Calculated properties

r²SCAN predicts that Y$_{2}$Ir$_{4}$Ga$_{3}$Al in P$\bar{4}$m2, #115 has an electronic DOS at the Fermi energy of 0.40 per eV per atom.

r²SCAN predicts that RhPt$_{2}$Bi$_{4}$ in C2/m, #12 has an electronic DOS at the Fermi energy of 0.44 per eV per atom.

r²SCAN predicts that Na$_{2}$AuSn$_{3}$ in P6$_{3}$/mmc, #194 has an electronic DOS at the Fermi energy of 0.14 per eV per atom.

r²SCAN gives Sc$_{2}$CoIn in P4/mmm, #123 an electronic DOS at the Fermi energy of 0.44 per eV per atom.

r²SCAN predicts that WPt5 in P-62m has an electronic DOS at the Fermi energy of 1.03 per eV per atom.

r²SCAN gives ZrAu$_{2}$Al$_{2}$ in P4/nmm, #129 an electronic DOS at the Fermi energy of 0.37 per eV per atom.

r²SCAN predicts that Ti$_{5}$Fe$_{4}$Cu in P4/mmm, #123 has an electronic DOS at the Fermi energy of 0.58 per eV per atom.

r2SCAN+rVV10 gives Gd2AsCl2 in P-3m1 an electronic DOS at the Fermi energy of 0.30 per eV per atom.

r²SCAN predicts that Ba$_{2}$Ag$_{2}$Ga$_{3}$ in C2/m, #12 has an electronic DOS at the Fermi energy of 0.52 per eV per atom.

r²SCAN gives NbV$_{2}$Al in P4/mmm, #123 an electronic DOS at the Fermi energy of 0.24 per eV per atom.

r²SCAN predicts that Ni$_{3}$Al$_{7}$ in Im$\bar{3}$m, #229 has an electronic DOS at the Fermi energy of 0.26 per eV per atom.

r²SCAN gives Y$_{2}$ScRh$_{3}$ in P4/mmm, #123 an electronic DOS at the Fermi energy of 0.39 per eV per atom.

r²SCAN gives RuV$_{3}$S$_{6}$ in P$\bar{1}$, #2 an electronic DOS at the Fermi energy of 0.30 per eV per atom.

r²SCAN predicts that CaAuZnGa$_{2}$ in Imm2, #44 has an electronic DOS at the Fermi energy of 0.36 per eV per atom.

r²SCAN gives Sc$_{3}$HfZn$_{4}$ in P4/mmm, #123 an electronic DOS at the Fermi energy of 0.79 per eV per atom.

r²SCAN gives CaPtInSn in C2/m, #12 an electronic DOS at the Fermi energy of 0.29 per eV per atom.

r²SCAN predicts that Sc8Ru2Pt in Imm2 has an electronic DOS at the Fermi energy of 1.02 per eV per atom.

r²SCAN gives Ni$_{12}$Ga$_{3}$Ge in P4/mmm, #123 an electronic DOS at the Fermi energy of 0.57 per eV per atom.

r²SCAN gives Mo$_{2}$Pt in C2/m, #12 an electronic DOS at the Fermi energy of 0.61 per eV per atom.

r²SCAN gives Sr$_{2}$NiPt$_{3}$Sb$_{4}$ in P$\bar{4}$m2, #115 an electronic DOS at the Fermi energy of 0.55 per eV per atom.

r²SCAN predicts that YPt$_{3}$Sn in I4mm, #107 has an electronic DOS at the Fermi energy of 0.47 per eV per atom.

r²SCAN predicts that Mo$_{2}$BC in Cmcm, #63 has an electronic DOS at the Fermi energy of 0.36 per eV per atom.

r²SCAN gives Y6Ga2S in P21/c an electronic DOS at the Fermi energy of 0.44 per eV per atom.

r²SCAN predicts that Cr5B6 in Cmmm has an electronic DOS at the Fermi energy of 0.48 per eV per atom.

r²SCAN gives V$_{2}$CoGe in P2$_{1}$/m, #11 an electronic DOS at the Fermi energy of 0.68 per eV per atom.

r²SCAN predicts that Cu$_{3}$Sb in P6$_{3}$/mmc, #194 has an electronic DOS at the Fermi energy of 0.24 per eV per atom.

r²SCAN gives Sc$_{5}$AgAu$_{4}$ in P4/mmm, #123 an electronic DOS at the Fermi energy of 0.61 per eV per atom.

r²SCAN predicts that D019 MgCd$_{3}$ in P6$_{3}$/mmc, #194 has an electronic DOS at the Fermi energy of 0.28 per eV per atom.

r2SCAN+rVV10 predicts that Sr$_{4}$As$_{3}$ in I$\bar{4}$3d, #220 has an electronic DOS at the Fermi energy of 0.89 per eV per atom.

r²SCAN predicts that Ni$_{3}$Rh$_{8}$ in C2/m, #12 has an electronic DOS at the Fermi energy of 1.23 per eV per atom.

r²SCAN gives Sr2Ni3GaGe4 in P-4m2 an electronic DOS at the Fermi energy of 0.42 per eV per atom.

r²SCAN predicts that Ta3VC2As2 in P3m1 has an electronic DOS at the Fermi energy of 0.37 per eV per atom.